Simulation summary

transition-state theory on rev-vdW-DF2//r2SCAN+rVV10 run on TiN(100) (clean surface), reaction [C5H9O2]* + MoO2Cl2 → Cl* + [C5H9O2]MoO2Cl* at a full inhibitor layer of pivalic acid (bound by tBuCOOH → C5H9O2* + ½ H2; 3.9 per nm²), less one molecule per cell,, supercell area 1.78 nm², p_gas = 10 Pa (remark: not checked against measurements; a higher saddle may lie on the way; an unconfirmed saddle; other bonds change too; the adsorbed precursor is ionized, so this holds only at about one per cell; with estimated vibrations) finished: log10 of the rate constant of the reaction from the adsorbed state in s⁻¹ (400 °C) = -6.1
transition-state theory on rev-vdW-DF2//r2SCAN+rVV10 run on OH-terminated amorphous SiO₂ (4.1 OH nm⁻²), reaction O-H* + HfCp2Cl2 → O-Hf(C5H5)2Cl* + HCl (HfCp2Cl2 = dichlorobis(cyclopentadienyl)hafnium) at a full inhibitor layer of acetic acid (bound by AcOH + OH* → C2H3O2* + H2O; 3.4 per nm²), supercell area 1.45 nm², p_gas = 10 Pa (remark: not checked against measurements; a spectator ligand has slipped on or left its metal; an unconfirmed saddle; one patch of a glass that a learned potential made; the slab has a lower form; with estimated vibrations) finished: log10 of the rate constant of the reaction from the adsorbed state in s⁻¹ (250 °C) = -15.2